DFT results

HSE06 run on low cristobalite (silicon(IV) oxide), vanadium substitutional on Si, 1 in 8 finished: cell length a = 5.151 Å, unit-cell edge length c = 7.103 Å, avg. dopant–NN distance (4 neighbors) = 1.765 Å, ΔV/V (per-atom volumes) = 3.869 %
r2SCAN run on Al6As5Sb [P-4m2, No. 115], Sn substitutional on Al (Sn_{Al}) (site 3 of 3), 1 in 12 finished: cell length a = 4.102 Å, unit-cell edge length c = 17.41 Å, avg. dopant–NN distance (4 neighbors) = 2.747 Å, ΔV/V (per-atom volumes) = 2.103 %
r²SCAN+rVV10 run on MoTlOI4 [P1] (remark: not the ground state) finished: cell length a = 4.014 Å, b = 7.414 Å, unit-cell edge length c = 8.187 Å
r2SCAN run on AgCu2PS4 [Pmn21, No. 31], Pt substitutional on Cu (Pt_{Cu}), 1 in 8 finished: cell length a = 7.725 Å, b = 6.219 Å, unit-cell edge length c = 6.220 Å, ΔV/V (per-atom volumes) = 1.107 %
r2SCAN run on Pd2B [Pnnm], Au substituting for Pd, 1 in 16 finished: cell length a = 4.620 Å, b = 5.259 Å, unit-cell edge length c = 3.164 Å, avg. dopant–NN distance (3 neighbors) = 2.208 Å, ΔV/V (per-atom volumes) = 1.018 %
r2SCAN run on CoMn2TiO6 [R3, No. 146] finished: cell length a = 5.010 Å, unit-cell edge length c = 13.93 Å
HSE06 run on NaLaTiO4 [P4/nmm], S substituting for O (5-fold site), 12.5% S finished: cell length a = 3.806 Å, unit-cell edge length c = 14.06 Å, ⟨dNN⟩ at the dopant site = 2.868 Å, ΔV/V (per-atom volumes) = 10.60 %
r2SCAN run on tetragonal SrTiO3 [I4/mcm], Bi substituting for Sr, 12.5% Bi finished: cell length a = 5.526 Å, unit-cell edge length c = 7.862 Å, ΔV/V (per-atom volumes) = 0.722 %